When the reaction OH* + MeSO3H → O3SMe* + H2O (surface group's replacement) on α-cristobalite SiO$_{2}$(101) with 4.9 single Si-OH groups per nm² (1.63 nm² slab cell) is calculated with r2SCAN+rVV10 (remark: not checked against measurements), the barrier height referenced to the adsorbed state is 0.91 eV, the TS energy vs. separated reactants is -0.12 eV and the barrier for the back reaction of the adsorbed products is 0.71 eV. We ran HSE06-D3(BJ)//r2SCAN+rVV10 on the etch step Cl2(g) → Cl (held as an anion, near the surface but with no covalent bond to it) + Cl (on a further Si and a further Si), with the surface's Si-Si parted (the first reaction of Cl2 near the Si-Si back bond of (*Si)SiCl3; once the site has reacted with 2 Cl2; Ge in place of one of the site's Si neighbours) on Si(100)-(2×1) slab fully Cl-capped at the dimers, one Cl per dimer atom (lateral cell area of 1.18 nm²) (remark: r2SCAN+rVV10 missed its lab check on barriers; a higher saddle may lie on the way; another bond may react more easily; includes the strain of a crowded layer) and found that its E(TS) − E(adsorbed state) is 1.17 eV, its E$_{TS}$ relative to the separated reactants is 0.95 eV, its activation energy of the reverse reaction is 0.21 eV and its overall activation energy, taken as the largest climb from any state to a later one is 1.17 eV.